DFT results

| crystal | system | method | remark | result |
|---|---|---|---|---|
| alpha-phase Al2O3 with a clean exposed (1-102) plane | ordered monolayer of the carboxylic acid C19H38O2 (R-COOH → RCOO* + H*, R = octadecyl, H* on a surface anion), packing density 4.11 molecules/nm², 1 per supercell | optB88-vdW on rev-vdW-DF2 geometries | not checked against measurements | energy of reaction per attached molecule starting from the unfunctionalised substrate and the gas (negative if downhill) -5.24 eV |
| bare Al(111) | ordered monolayer of the amine C6H7N (R-NH2 → RNH2*, R = phenyl), 3.63 molecules per nm², 1 per cell | optB88-vdW on rev-vdW-DF2 geometries | not checked against measurements; a thicker slab binds a little more weakly | energy of reaction per attached molecule starting from the unfunctionalised substrate and the gas (negative if downhill) -0.95 eV |
| bare rutile SnO2(110) | ordered monolayer of the phosphonic acid C7H9O3P (R-PO(OH)2 → RPO3H* + H*, R = benzyl, H* on a surface anion), 3.11 molecules per nm², 2 per cell | r²SCAN+rVV10 on rev-vdW-DF2 geometries | not checked against measurements; sensitive to the slab's thickness; a proton has passed between the heads, so the equation gives their average form | energy of reaction per attached molecule starting from the unfunctionalised substrate and the gas (negative if downhill) -4.00 eV |
| pristine Au(111) | ordered monolayer of the phosphonic acid C6H7O3P (R-PO(OH)2 → RPO3* + H2, R = phenyl), packing density 4.58 molecules/nm², 2 per supercell | r²SCAN+rVV10 on rev-vdW-DF2 geometries | not checked against measurements; without the herringbone reconstruction | energy of reaction per attached molecule starting from the unfunctionalised substrate and the gas (negative if downhill) 0.78 eV; WF of the uncoated surface 5.29 eV |
| bare tetragonal SrTiO3(001), TiO2-ended | ordered monolayer of C6H6O (R-OH → RO* + H*, R = phenyl, H* on a surface anion), packing density 3.3 molecules/nm², 1 per supercell | r²SCAN+rVV10 on rev-vdW-DF2 geometries | not checked against measurements | energy of reaction per attached molecule starting from the unfunctionalised substrate and the gas (negative if downhill) -1.94 eV |
| bare (10-10) surface of GaN | ordered monolayer of the sulfonic acid C10H5F17O3S (R-SO3H → RSO3* + H*, R = 1H,1H,2H,2H-perfluorodecyl, H* on a surface anion), packing density 2.03 molecules/nm², 1 per supercell | optB88-vdW on rev-vdW-DF2 geometries | not checked against measurements | energy of reaction per attached molecule starting from the unfunctionalised substrate and the gas (negative if downhill) -5.04 eV |
| bare Rh(111) | ordered monolayer of the alcohol C10H5F17O (R-OH → RO* + ½ H2, R = 1H,1H,2H,2H-perfluorodecyl), 2.68 molecules per nm², 1 per cell | optB88-vdW on rev-vdW-DF2 geometries | not checked against measurements | energy of reaction per attached molecule starting from the unfunctionalised substrate and the gas (negative if downhill) -1.47 eV |
| bare (100) surface of TiC | ordered monolayer of the phosphonic acid C6H7O3P (R-PO(OH)2 → RPO3H* + ½ H2, R = phenyl), packing density 3.57 molecules/nm², 1 per supercell | BEEF-vdW on rev-vdW-DF2 geometries | not checked against measurements | energy of reaction per attached molecule starting from the unfunctionalised substrate and the gas (negative if downhill) -1.66 eV; WF of the uncoated surface 4.65 eV |
| pristine Ir(111) | ordered monolayer of the phosphonic acid C8H19O3P (R-PO(OH)2 → RPO3* + H2, R = octyl), packing density 3.93 molecules/nm², 1 per supercell | optB88-vdW on rev-vdW-DF2 geometries | not checked against measurements; a thicker slab probably binds a little more strongly | energy of reaction per attached molecule starting from the unfunctionalised substrate and the gas (negative if downhill) -1.77 eV |
| bare (100) surface of MgO | ordered monolayer of the alcohol C18H38O (R-OH → RO* + H*, R = octadecyl, H* on a surface anion), packing density 3.79 molecules/nm², 1 per supercell | BEEF-vdW on rev-vdW-DF2 geometries | not checked against measurements; protons moved, so the layer isn't quite the equation's product | energy of reaction per attached molecule starting from the unfunctionalised substrate and the gas (negative if downhill) -1.67 eV |
| bare TiO2(110) in the rutile structure | ordered monolayer of the carboxylic acid C5H10O2 (R-COOH → RCOO* + H*, R = butyl, H* on a surface anion), packing density 5.23 molecules/nm², 2 per supercell | optB88-vdW on rev-vdW-DF2 geometries | not checked against measurements; sensitive to the slab's thickness; not every molecule is bonded to the surface; protons moved, so the layer isn't quite the equation's product | energy of reaction per attached molecule starting from the unfunctionalised substrate and the gas (negative if downhill) -1.83 eV |
| bare monoclinic HfO2(001) | ordered monolayer of the sulfonic acid C10H5F17O3S (R-SO3H → RSO3* + H*, R = 1H,1H,2H,2H-perfluorodecyl, H* on a surface anion), 2.53 molecules per nm², 2 per cell | rev-vdW-DF2 | not checked against measurements; the surface may rebuild to a lower form; includes a rearrangement of the surface | energy of reaction per attached molecule starting from the unfunctionalised substrate and the gas (negative if downhill) -3.65 eV; reaction energy per unit area relative to the uncoated surface and gas-phase molecules (negative = favorable) -9.2 eV/nm² |